- monoclinic Cu₂NaPSe₃S (Cm): PBEsol effective mass of electrons 0.17 m0
- hexagonal ordered Rb₀.₅Li₀.₅O (P6₃/mmc): PBEsol effective mass of electrons 0.44 m0
- tetragonal NbLa₂AsO₈ (I4̄m2): AM05 effective mass of electrons 0.99 m0
- rhombohedral ordered Cd₀.₅Zn₀.₅Se₀.₂₅Te₀.₇₅ (R3m): r²SCAN effective mass of electrons 0.11 m0
- BeAg2TiSe4 (I-4): SCAN+rVV10 effective mass of electrons 1.07 m0
- orthorhombic AgLi₃Ba₄As₄ (Imm2): r²SCAN (remark: doubtful) effective mass of electrons 0.40 m0
- trigonal PdLiCsF₆ (P312): HSE06 effective mass of electrons 4.48 m0
- PdGeS4 (C2/m): r2SCAN+rVV10 effective mass of electrons 0.48 m0